formula & case & method & remark & co-adsorption energy of both molecules before reaction (negative if bound) [eV] & reaction energy (from the separated reactants to the separated products) [eV] & reaction energy (from the separated reactants to the adsorbed products, before desorption) [eV] & desorption energy of both gaseous products [eV] \\
\hline
amorphous SiO2 with 1.4 free OH per nm² & etch step (*O)3Si(OH) + HF(g) + NH3(g) → (*O)3SiF + H2O(g) + NH3(g) (HF replacing OH, with NH3 as the proton's relay), at the Si that starts bonded to O at 1.62, O at 1.63, O at 1.65 and O at 1.66 Å, whose 1.62 Å bond breaks, 1.45 nm² cell & rev-vdW-DF2//r2SCAN+rVV10 & not checked against measurements; one patch of a glass that a learned potential made; one site of one small amorphous model; the surface is metastable, as it has a lower form & -1.45 & -0.36 & -0.84 & 0.47 \\